First-principles data

According to r2SCAN+rVV10, trigonal SnMo2O8 (P-3m1) has a net magnetic moment of 0.0 μB per atom. According to DFT (PBE), rhombohedral RePtB2 (R-3m) has a net magnetic moment of 0.0 μB per atom.